Simulation summary

orthorhombic LaPt10Bi in Pmmm, #47 by r2SCAN => ΔE_f -0.41 eV per atom
orthorhombic Y2RhPtIn4 in Amm2, #38 by r2SCAN => unscreened plasma energy of the conduction electrons 4.08 eV, minimum unscreened plasma energy over polarizations 3.83 eV, first (lowest) plasmon energy 12.58 eV, Q_LSP (−ε′/ε″) at 633 nm 0.04, solar absorptivity of the opaque material 44 %, daylight transmission at 10 nm thickness 27 %
orthorhombic Sr3Ga2N4 in Pnna, #52 by HSE06 => calculated smallest direct band-gap energy E_g,dir 2.76 eV, calculated band gap in the presence of spin-orbit coupling 2.76 eV
orthorhombic AgIO2F2 in Cmcm, #63 by r2SCAN+rVV10 => Bader volume averaged over Ag sites 19.6 Å³, Bader volume averaged over I sites 16.0 Å³, Bader volume averaged over O sites 15.7 Å³, Bader volume averaged over F sites 15.1 Å³